[r2SCAN+rVV10] CsC5 [Cmmm]: ΔEf = 0.0 eV/atom